Calculated properties

Task: estimate the r2SCAN meta-GGA result for diffusion of interstitial Si in Mo2C (dimolybdenum carbide) (Pbcn) (axes a < c < b).
Answer: QTAIM (Bader) net atomic charge of Si at the saddle point 0.83 e, local magnetic moment on Si in the transition state 0 μ_B, saddle-point relaxation volume 14.6 Å³, nearest silicon-molybdenum distance at the transition state 2.18 Å and nearest silicon-carbon distance at the transition state 2.21 Å

Q: What does r2SCAN meta-GGA give for an O atom (bonded to 2 In and 2 Zn; 3.26 Å from the defect) at an O vacancy (charge 0; the missing O was bonded to 1 In and 2 Zn; nearest metals In at 1.3 Å, Zn at 1.7 Å, Zn at 2.7 Å, Zn at 2.8 Å and Zn at 3.2 Å) in amorphous In-Ga-Zn oxide (In:Ga:Zn = 5:1:6) (remark: such values missed their lab check; a learned potential made the glass; includes a lasting rearrangement of the glass)?
A: The oxygen-17 quadrupolar coupling C_Q is -3.44 MHz and the asymmetry ηQ of the quadrupole coupling tensor is 0.39.

Q: What does rev-vdW-DF2 give for the reaction HfF4* + H* → HfF3* + HF* on Si-terminated HfSi(210) (axes b < c < a) (remark: this method puts whole depositions too far uphill)?
A: The reaction energy for separately adsorbed reactants and products is 1.79 eV.

Task: estimate the harmonic transition-state theory on r²SCAN+rVV10//rev-vdW-DF2 result for the BH3* → BH2* + H* step on the (211) facet of Rh precovered with 1.7 hfac per nm² (1.78 nm² cell, hfac: hexafluoroacetylacetonate) (remark: the same calculation in rev-vdW-DF2 missed its lab check on clean surfaces' barriers; the layer has a lower arrangement that the search missed; the search may have missed a lower arrangement of the layer; any barrier to entering the layer is left out; the slab's lower magnetic state isn't used).
Answer: log10 of the reactive sticking coefficient at 300 °C, neglecting site blocking by the layer 0.0

Task: estimate the r2SCAN meta-GGA result for an O atom (bonded to 1 In and 2 Ga; 2.83 Å from the defect) at an O vacancy holding one H (charge +1; as H on metal; the missing O was bonded to 1 In and 3 Ga; nearest metals Ga at 1.9 Å, Ga at 2.1 Å, Ga at 2.5 Å, In at 2.5 Å and Ga at 3.2 Å) in amorphous In-Ga-Zn oxide (In:Ga:Zn = 1:4:1) (remark: such values missed their lab check; a learned potential made the glass).
Answer: oxygen-17 quadrupolar coupling C_Q 5.59 MHz and asymmetry ηQ of the quadrupole coupling tensor 0.32

Q: What does DD-PBE0 + transition-state theory with r²SCAN prefactors give for an intact N2 molecule in the interstitial space of amorphous In–Ga–Zn oxide (In/Ga/Zn = 1/2/1) (mean over sites beside voids) (remark: a learned potential made the glass; not checked against measurements; a lower hop is often missed; one hop doesn't show how mobile it is)?
A: The log10 of the hop frequency (s⁻¹) of N2 over its lowest migration barrier at 100 °C, q = 0 is -16.5, the log10 of the hop frequency (s⁻¹) of N2 over its lowest migration barrier at 250 °C, q = 0 is -8.2 and the log10 of the hop frequency (s⁻¹) of N2 over its lowest migration barrier at 400 °C, q = 0 is -3.6.

Q: What does LAK on r²SCAN geometries give for an In atom (bonded to 5 O; to 6 O without the defect; 3.54 Å from the defect) at an O vacancy (charge 0; the missing O was bonded to 2 Ga; nearest metals Ga at 1.6 Å, Ga at 1.7 Å, Ga at 2.6 Å, In at 3.3 Å and In at 3.5 Å) in amorphous In-Ga-O with In:Ga = 1:2 (remark: such values missed their lab check, which had only other elements; a learned potential made the glass)?
A: The C_Q (e²qQ/h) of ¹¹⁵In is 284 MHz.

Q: What does PW6B95-D3(BJ)//ωB97X-D3(BJ) give for the gas-phase abstraction Ta(CH3O)5 + CH3 → Ta(CH3O)4(HCHO) + CH4 (remark: the same calculation in ωB97M-V missed its lab check on transition metals' reaction enthalpies)?
A: The enthalpy change from reactants to products at 298 K is -54.8 kJ mol⁻¹.

Task: estimate the PBEsol on r²SCAN geometries result for Cd at an interstitial site (Cd_i) in Ti2N (dititanium nitride) (P42/mnm) (remark: not checked against measurements).
Answer: heat of solution of Cd from bulk cadmium 6.14 eV

Task: estimate the RPBE result for an isolated indium adatom on Ru(0001) at full hydrogen coverage of the fcc hollows (remark: the same calculation in r2SCAN+rVV10 missed its lab check on barriers).
Answer: lowest hopping diffusion barrier 0.051 eV

Task: estimate the ωB97X-D3(BJ) result for the gas-phase conversion of GeCl4 to GeCl3OOH via protonolysis by H2O2 with release of HCl.
Answer: r_Ge–O (new bond in product 1) 1.78 Å, first-product Mayer bond order for the newly created Ge–O bond 1.10, first product's Hirshfeld charge on germanium 0.47 e, r_H–Cl (new bond in product 2) 1.28 Å and Mayer bond index for the H-Cl bond formed in the second product 0.99

Task: estimate the r²SCAN+rVV10//rev-vdW-DF2 result for SiHCl2 adsorbed on Si-terminated tetragonal MoSi2(112) precovered with 6.5 Br per nm² (1.24 nm² cell) (remark: the same calculation in rev-vdW-DF2 missed its lab check on clean surfaces; the surface itself rearranges; the layer rearranges into a higher form than its reference, and a lower one may exist; the layer has a lower arrangement that the search missed).
Answer: ΔE_form with HCl, SiH4 and H2 gases as the energy reference -1.88 eV

Q: What does rev-vdW-DF2//r²SCAN+rVV10 give for the ligand transfer F* + SiCl(CH3)3 → Cl* + SiF(CH3)3, which hands Cl to a top Zr atom (originally bonded to 5 F and 3 O) on fluorinated (-111)-oriented slab of monoclinic ZrO2 with 18.0 × 10¹⁴ fluorine atoms per cm² (1.33 nm² cell) (remark: not checked against measurements; the starting site has a lower form; the surface is metastable, as it has a lower form)?
A: The reactant adsorption energy before reaction (negative means binding) is -0.48 eV, the E(adsorbed products) − E(separated reactants) is -0.37 eV and the ΔE_rxn (separated reactants → separated products, lowest-energy surface configuration found) is 0.04 eV.

Task: estimate the rev-vdW-DF2 result for the band of the C-H stretch of CH bonded to two C and Ru (5 modes per cell) at the reacting site before the step O-Ru(C5H5)* + H2O → O-Ru(OH)* + CpH (earlier: RuCp2 binds at O-H and loses Cp as CpH) on α-cristobalite SiO2(101) surface with 4.9 single silanol groups per nm² (1.6 nm² cell).
Answer: d_avg of the bonds involved in the stretching mode 1.090 Å

Task: estimate the rev-vdW-DF2 on r²SCAN+rVV10 geometries result for V adatom on a free-standing 1T-TiS2 monolayer with a nearest-neighbour S divacancy across the layer, one vacancy in the top and one in the bottom face (remark: not checked against measurements; the empty opening is metastable; assumes that the spin changes freely).
Answer: trans-sheet penetration energy barrier measured from the as-landed position 0.90 eV

Q: What does r²SCAN+rVV10//rev-vdW-DF2 give for SiH3Cl adsorbed on Si-terminated tetragonal WSi2(112) precovered with 6.4 Br per nm² (1.24 nm² cell) (remark: the same calculation in rev-vdW-DF2 missed its lab check on clean surfaces; the surface itself rearranges; the layer has a lower arrangement that the search missed)?
A: The E_ads (negative if bound) is -0.38 eV and the shift in adsorption energy vs. the clean surface (positive if weaker) is -0.03 eV.

Task: estimate the r²SCAN+rVV10 result for a bilayer of GaSe-type Ga2SSe (Se-Ga-Ga-S from the bottom) on SnS2 sliding from AbC AccA to AbC BaaB stacking (sites lettered from the bottom, anions in capitals, strained to a common lattice) (remark: not checked against measurements).
Answer: in-plane lattice parameter a 3.660 Å, in-plane biaxial strain of the SnS2 layer 0.13 %, biaxial strain of the GaSe-type Ga2SSe (Se-Ga-Ga-S from the bottom) layer -0.12 %, magnitude of the electrostatic potential step across a lone GaSe-type Ga2SSe layer on this lattice 0.216 V, Δ(V_vac,top − V_vac,bottom) -54.1 mV and switchable P_2D (half the absolute change in vertical dipole per area) 0.239 pC/m

Task: estimate the harmonic transition-state theory on RPBE//rev-vdW-DF2 result for the reaction CH4* → CH3* + H* on Al-terminated γ-TiAl(110) precovered with 4.4 Al(CH3) per nm² (1.37 nm² cell) (remark: the reactant is unbound in this method, so this means little).
Answer: log10 of the forward rate constant in s⁻¹ at 200 °C -9.8, log10 of the forward rate constant in s⁻¹ at 300 °C -6.3 and log10 of the forward rate constant in s⁻¹ at 400 °C -3.8

Q: What does HSE06 hybrid DFT give for C on O's site next to C on O's site in α-Al2O3 (R-3c) (charge 0, spin 1, about C1 symmetry, nucleus: Al with 5 O at 1.87 to 2.02 Å and 1 C at 1.97 Å, 2.78 Å from the atom with the most spin) (remark: the isotropic part lacks core polarization)?
A: The principal ²⁷Al hyperfine coupling of smallest magnitude is 85.3 MHz, the intermediate-magnitude principal component of A(²⁷Al) is 85.7 MHz and the largest-magnitude principal component of A(²⁷Al) is 103 MHz.

Q: What does r2SCAN meta-GGA give for a Si dangling bond (two Si and one O back bonds) near the interface of Al-doped HfO2/SiO2/Si(001) (0.4 Å into the Si from interface 4, the lower (001) face of Si against SiO2, total charge 0, reaction: Si• + H2 → Si-H + H) (remark: one path at one site in one model; the released atom ends up bonded, not free; an end point may not be fully relaxed; the same calculation in HSE06 missed its lab check)?
A: The EFS relative to neutral DB + H2(g) is 0.05 eV.

Task: estimate the r²SCAN molecular dynamics result for a recoiling Ga atom in GaP (F-43m) (bonded to 4 P, 144-atom cell at 0 K, kicked along [-1 -0.72 0.65], 11° from pointing at a bonded neighbour, on a line that passes 0.5 Å from the P atom 2.3 Å ahead).
Answer: highest kinetic energy reached by any atom except the primary knock-on atom after a recoil of 17.2 eV 10.1 eV, highest kinetic energy reached by any atom except the primary knock-on atom after a recoil of 18.8 eV 11.2 eV and highest kinetic energy reached by any atom except the primary knock-on atom after a recoil of 20.6 eV 12.4 eV

Q: What does HSE06 hybrid DFT give for Y on Ge's site in alpha-quartz GeO2 (P3121) (charge +2, spin 3/2, about C1 symmetry, nucleus: O with 1 Ge at 1.71 Å and 1 Y at 1.98 Å, 2.96 Å from the atom with the most spin) (remark: a lower, rearranged state exists; a state with opposed spins is lower; the ground state is unsure)?
A: The ¹⁷O principal hyperfine coupling constant (smallest in magnitude) is -0.22 MHz, the ¹⁷O principal hyperfine coupling constant (middle by magnitude) is 0.36 MHz, the ¹⁷O HFC principal value Aii (greatest in magnitude) is -7.37 MHz and the core-polarization contribution to the ¹⁷O isotropic hyperfine coupling constant is 2.29 MHz.

Q: What does DD-RSH-CAM give for Fe substituting for Al (FeAl) in InAl3P4 (P-43m) (an ordered alloy) (remark: this method missed its lab check)?
A: The most positive stable charge state is 0.00 e and the lowest stable net charge is -1 e.

Task: estimate the r2SCAN meta-GGA result for the V-O pair (V on Cu's site and interstitial O) in Cu (Fm-3m) (108-site supercell, 4.09 Å apart, sharing 1 host neighbour, O beside 6 Cu).
Answer: V_rel(pair) − ΣV_rel(isolated defects) -0.1 Å³, largest displacement among the host lattice atoms 0.21 Å, net Bader charge of vanadium 1.03 e, d_min(V-Cu) 2.49 Å, displacement of V from the ideal lattice site 0.04 Å and net Bader charge of oxygen -1.15 e